Ag₂IrLa₈ in C2/m, Ir-193 Mossbauer data | r2SCAN | ΔE_Q(Ir): 6.25 mm/s | main component V_zz of the EFG tensor at Ir: 39.0 ×10²¹ V/m² | (V_xx − V_yy)/V_zz at the Ir site: 0.49
InAuZrMg in Pmmm, Au-197 Mossbauer data | r2SCAN | ΔE_Q(Au): 1.52 mm/s | main component V_zz of the EFG tensor at Au: 13.4 ×10²¹ V/m² | (V_xx − V_yy)/V_zz at the Au site: 0.65